Simulation summary

Formula & Symmetry & Functional & Shear modulus (Hill average) [GPa] & Young's modulus (Hill average) [GPa] & Poisson's ratio (Hill average) & Longitudinal speed of sound in a polycrystal [km/s] & Transverse speed of sound in a polycrystal [km/s] & Elastic Debye temperature [K] \\
\hline
orthorhombic NiPt2CuMo4 & Amm2 & MACE-MPA-0 (machine-learned potential) & 75.16 & 204.1 & 0.358 & 5.133 & 2.414 & 332.3 \\